DFT results

VRu₃Ir₃ [P6₃/m]
functional: r²SCAN
shear modulus: 204 GPa
Young's modulus: 511 GPa

Mg₄MoZn₅Sn₆As₁₆ [P-4]
functional: r²SCAN+rVV10
magnetic moment: 0.00 μB/atom

SnGeSe2 [Pmc21]
functional: HSE06
computed least direct gap: 1.48 eV
computed band gap with spin-orbit coupling: 1.10 eV

Mg₃AsN [Pnma]
functional: r²SCAN
density: 3.63 g/cm³
energy above competing phases: -35 meV/atom
cohesive energy: 3.46 eV/atom

W₁₀Ga₂C₉ (0001) [P-6m2], slab: large
functional: r²SCAN
adsorption energy of O by r2SCAN: -1.22 eV

V₅Mn₄Fe₂ [I4/mmm]
functional: r²SCAN
largest atomic moment: 2.65 μB
magnetisation: 0.34 T
size of the spin polarisation at Fermi level: 15 %

CoVTe₂ [P-3m1]
functional: r²SCAN
bulk modulus: 79 GPa

Rb2ZnBe2Te4 [Ibam]
functional: r²SCAN+rVV10, Reuss's bound at 300 K
Reuss bulk modulus at 300 K by r2SCAN: 23.1 GPa

GeO₂ [I4/m]
functional: HSE06
computed band gap: 4.15 eV
observed: GeO2 (rutile, P42/mnm): band gap 4.68 eV

CoRuAlSi [F-43m]
functional: r²SCAN
formation energy: -0.59 eV/atom

Rh₅CuIn₆ [P-3m1]
functional: r²SCAN+rVV10
magnetic moment: 0.00 μB/atom

Ba₇Ta₆O₂₁ [C2/m]
functional: r²SCAN
formation energy: -3.21 eV/atom

LiRhZnSn (111) [F-43m]
functional: r²SCAN
remark: on the Zn side of (111), nearest to Rh
barrier to splitting gaseous H2 in r2SCAN: 0.19 eV

Pb₂Bi₂Cu₂O₄TeSe [Pmma]
functional: the single-layer tool (HSE06, on r²SCAN+rVV10's structure)
band gap of a free layer in HSE06: 1.08 eV

NaBi₄ReO₁₀ [P-1]
functional: HSE06
computed band gap: 2.50 eV

Cr₃Mo₂O₁₂ [Pbcn]
functional: HSE06
computed band gap: 3.21 eV